titanium copper boride (Ti2CuB2) in No. 65 / SOGGA / E_f -0.73 eV atom⁻¹
LuScSi2O7 in No. 5 / LDA / atomic volume 11.7 A^3/atom
pyrite-type SnO2, uniaxial ε_[111] = +1%, ε⊥ = 0 / LDA / computed direct band gap 0.955 eV; vs measured: SnO2 (P42/mnm): band gap = 3.5 eV (n-type electrode)
Ti4Ag3Hg intermetallic in No. 139 / MACE-MPA-0 (machine-learned potential) / K0 112 GPa
KNaSbH in No. 156 / MACE-MPA-0 (machine-learned potential) (remark: without LO-TO splitting) / highest Γ-point phonon frequency 1629 1/cm
ordered Ga0.5In0.5S in No. 160 / PET-OMAD-S (machine-learned potential) / K0 49 GPa
sodium yttrium tungsten oxide (NaYW2O8) in No. 82, with the lattice vectors of NaBiW2O8 / r²SCAN (remark: without LO-TO splitting) / highest Γ-point phonon frequency 915 1/cm
NiLiZn5 intermetallic in No. 123 / PBEsol / K0 86 GPa